DFT results

compound  space group  method  unscreened Drude plasma energy [eV]  smallest principal value of unscreened ħω_p [eV]  position of the lowest plasmon resonance [eV]  width of the transparency window above the plasmon [eV]  solar energy absorption of an opaque layer [%]  visible light transmittance of a 10 nm film [%]
Sr4AuN2  Cmcm  r2SCAN+rVV10  2.39  1.16  1.09  0.00  66  47